Computed values

With MACE-MPA-0 (machine-learned potential), we obtain for chalcopyrite LiInTe2 a formation energy of -0.7 eV per atom.

Calculations on Ge4SSeTe2 (Pmm2, no. 25) with rev-vdW-DF2 (remark: doubtful: it includes the strain energy of another functional's geometry) yield a formation energy of -0.2 eV per atom.

Calculations on TlGaGe2Te2 (R3m, no. 160) with DFT-LDA yield a formation energy of -0.1 eV per atom.

With PET-OMAD-S (machine-learned potential), we obtain for IrPt3 (Pm-3m, no. 221) a formation energy of 0.1 eV per atom.

Calculations on ordered WS1.2Se0.8 (Cm, no. 8) with DFT-LDA (remark: doubtful: it includes the strain energy of another functional's geometry) yield a formation energy of -0.9 eV per atom.

Calculations on HfTiN (Cmmm, no. 65) with DFT (PBEsol) (remark: doubtful: it includes the strain energy of another functional's geometry) yield a formation energy of -1.6 eV per atom.

With PET-OMat-S (machine-learned potential), we obtain for ZrPtGe (F-43m, no. 216) a formation energy of -1.0 eV per atom.

With PET-OMAD-S (machine-learned potential), we obtain for Ti2TaNbV2N6 (C2, no. 5) a formation energy of -1.4 eV per atom.